First-principles data

When an NbOI2-type monolayer of ZrOI2 (in a form with no polar shift, on its own relaxed lattice) is calculated with r2SCAN+rVV10 (remark: not checked against measurements; it has no polar well), the energy relative to the polar form is 0.0 meV per 8-atom cell.
We ran r2SCAN+rVV10 on 2D NbOBr2 (monolayer, NbOI2 prototype) (at +2% strain along the halogen-bridged axis with the other axis held, in a form with no polar shift, on the polar form's lattice) (remark: not checked against measurements) and found that its energy relative to the polar form is 27.30 meV per 8-atom cell.